Calculated properties

ZrTiSe3Te (P3m1, no. 156) was studied in HISS (remark: doubtful), where its density of states within about 0.4 eV of the Fermi level equals 0.121 states/eV per atom.